{"compound": "double perovskite Ca₂FeReO₆", "method": "r2SCAN", "density [g/cm³]": 6.07, "energy above competing phases [meV/atom]": 42, "cohesive energy [eV/atom]": 5.72}
{"compound": "Tm₃Pt", "space_group": "Pm-3m", "method": "PBE", "density [g/cm³]": 12.21, "energy above competing phases [meV/atom]": 328, "states at Fermi level [per eV per atom]": 1.33}
{"compound": "Ta₂VO₆", "space_group": "P4₂/mnm", "method": "PBE", "density [g/cm³]": 8.03, "energy above competing phases [meV/atom]": 13, "cohesive energy [eV/atom]": 7.12}
{"compound": "WSe₂", "space_group": "P-6m2", "method": "r2SCAN+rVV10", "density [g/cm³]": 8.39, "energy above competing phases [meV/atom]": 27, "cohesive energy [eV/atom]": 5.19, "measured": "WSe2 (P63/mmc): cohesive energy 5.13 eV per atom (heats of formation); WSe2 (hexagonal, P63/mmc): density 9.2 g/cm³ (298 K)"}